Calculated properties

monoclinic ScAlSi2O7 [#5], (100) plane strained biaxially by +0.75% by GGA-PBE => V/N 11 Å³ per atom
monoclinic Ni4Al2BiSb [#6], uniaxial [001] strain of -0.5% by PET-OMat-S (machine-learned potential) => V/N 15 Å³ per atom